Calculated properties

BiZrHfSb(11-20) slab in P-3m1, 10.3 Å thick layer by PBEsol -> WF 4.0 eV
β-Cu3Ti(100) slab, 8.5 Å thick layer by rev-vdW-DF2 -> WF 4.8 eV